crystal, symmetry, system, method, remark, result, observed
Pd₆Ge₂S, P-62m, -, WC, doubtful: it includes the strain energy of another functional's geometry, E_form -0.42 eV per atom, -
In₃Al₂P₃As₂, Imm2, -2% isotropic strain within the (001) plane, r2SCANh, -, calculated band gap 1.78 eV, -
TaAlSn, Imma, -, PET-OMat-S (machine-learned potential), -, θD from the mean sound velocity 274.6 K, -
CdCl₂, R-3m, -, HISS, -, calculated band gap 5.71 eV, "CdCl2 (phase not stated): band gap = 6.7 eV (35 K, approximate, onset of interband transition above exciton peak, reflectance)"